DFT results

compound & space group & system & functional & result \\
\hline
Au$_4$GeAs$_7$(001) slab & P1, No. 1 & slab: large & the study of adsorption in BEEF-vdW (on RPBE's structures) & standard deviation σ$_{BEEF}$ of the binding energy of adsorbed COOH 0.25 eV; standard deviation σ$_{BEEF}$ of the binding energy of adsorbed HCOO 0.31 eV; spread of the binding energy difference between adsorbed COOH and HCOO across the BEEF-vdW ensemble 0.10 eV \\
NiPSe & P213 & (100) surface, slab: large & the study of adsorption in BEEF-vdW (on RPBE's structures) & standard deviation σ$_{BEEF}$ of the binding energy of adsorbed COOH 0.20 eV; standard deviation σ$_{BEEF}$ of the binding energy of adsorbed HCOO 0.24 eV; spread of the binding energy difference between adsorbed COOH and HCOO across the BEEF-vdW ensemble 0.10 eV \\
Ag & Fm-3m & (111) surface & the study of adsorption in BEEF-vdW (on RPBE's structures) & standard deviation σ$_{BEEF}$ of the binding energy of adsorbed COOH 0.19 eV; spread of the binding energy difference between adsorbed COOH and HCOO across the BEEF-vdW ensemble 0.15 eV; standard deviation σ$_{BEEF}$ of the binding energy of adsorbed HCOO 0.23 eV \\
silver gallium telluride Ag$_3$Ga$_2$Te$_5$ & Imm2, No. 44 & (100)-oriented surface, slab: large & the study of adsorption in BEEF-vdW (on RPBE's structures) & standard deviation σ$_{BEEF}$ of the binding energy of adsorbed COOH 0.23 eV; standard deviation σ$_{BEEF}$ of the binding energy of adsorbed HCOO 0.20 eV; spread of the binding energy difference between adsorbed COOH and HCOO across the BEEF-vdW ensemble 0.13 eV \\